Simulation summary

crystal  space group  theory  result
C14H20O4  P-1  r2SCAN+rVV10  elastic stiffness C11 33.6 GPa; elastic stiffness C12 10.3 GPa; elastic stiffness C13 5.3 GPa; elastic stiffness C22 28.4 GPa; elastic stiffness C23 6.9 GPa; elastic stiffness C33 48.3 GPa
SrBiCuS3  Pnma  r²SCAN  elastic stiffness C11 72.2 GPa; elastic stiffness C12 29.1 GPa; elastic stiffness C13 36.0 GPa; elastic stiffness C22 122 GPa; elastic stiffness C23 40.1 GPa; elastic stiffness C33 75.1 GPa
K4Eu2UGe4O16  P-1  r²SCAN  elastic stiffness C24 -5.5 GPa; elastic stiffness C25 4.8 GPa; elastic stiffness C26 1.2 GPa; elastic stiffness C34 -5.1 GPa; elastic stiffness C35 3.6 GPa; elastic stiffness C36 5.6 GPa
Ba2MgV2Si4O14  P1  r2SCAN+U  elastic stiffness C45 -4.8 GPa; elastic stiffness C46 -4.4 GPa; elastic stiffness C56 0.7 GPa
Tl2SiS3  P-1  r2SCAN+rVV10  elastic stiffness C24 2.3 GPa; elastic stiffness C25 -2.2 GPa; elastic stiffness C26 7.4 GPa; elastic stiffness C34 -4.3 GPa; elastic stiffness C35 2.6 GPa; elastic stiffness C36 -3.6 GPa
FePtCu2  I-4m2  r²SCAN  elastic stiffness C11 235 GPa; elastic stiffness C12 160 GPa; elastic stiffness C13 168 GPa; elastic stiffness C33 242 GPa; elastic stiffness C44 93.3 GPa; elastic stiffness C66 87.4 GPa
P (elemental phosphorus)  P-3m1  r2SCAN+rVV10  elastic stiffness C11 182 GPa; elastic stiffness C12 20.9 GPa; elastic stiffness C13 6.8 GPa; elastic stiffness C33 18.6 GPa; elastic stiffness C44 9.4 GPa; elastic stiffness C14 -1.2 GPa
Sc6PdSn2  P-62m  r²SCAN  elastic stiffness C11 132 GPa; elastic stiffness C12 43.7 GPa; elastic stiffness C13 66.8 GPa; elastic stiffness C33 82.6 GPa; elastic stiffness C44 51.4 GPa
C28H28CuN14  P-1  r2SCAN+rVV10  elastic stiffness C45 -3.3 GPa; elastic stiffness C46 -0.1 GPa; elastic stiffness C56 -3.2 GPa
ZrNb4  C2/m  r²SCAN  elastic stiffness C44 25.0 GPa; elastic stiffness C55 32.0 GPa; elastic stiffness C66 17.8 GPa; elastic stiffness C15 5.4 GPa; elastic stiffness C25 -13.8 GPa; elastic stiffness C35 0.1 GPa
C12H12Cu2O4S4  P21/c  r2SCAN+rVV10  elastic stiffness C46 15.9 GPa
Nb2Fe3Sn  P63/mmc  r²SCAN  elastic stiffness C11 274 GPa; elastic stiffness C12 104 GPa; elastic stiffness C13 98.7 GPa; elastic stiffness C33 260 GPa; elastic stiffness C44 52.6 GPa